DFT results

With r²SCAN+rVV10, we obtain for Cu2Be3Te4 in #6 a calculated band gap of 0.32 eV.

With HSE06, we obtain for RbKGa2O4 in #61 a calculated band gap of 4.86 eV.

With DD-RSH-CAM with spin-orbit coupling, we obtain for K2TaAsO6 in Fm-3m a calculated band gap of 4.98 eV.

Calculations on ZnAlAsSe in #156 with HSE06 yield a calculated band gap of 1.87 eV.